Ag2BeSiTe4 (No. 82) by r2SCAN with spin-orbit coupling => r²SCAN valence-band split-off gap Δso 0.678 eV, VB-edge spin splitting Δv from r2SCAN 36 meV, coefficient of the k-linear term in the valence-band-edge spin splitting calculated with r2SCAN 0.61 eV Å, proportion of Rashba-type spin texture at the VB edge calculated with r²SCAN 0.00 %, r²SCAN VB-edge uniaxial spin fraction 50 %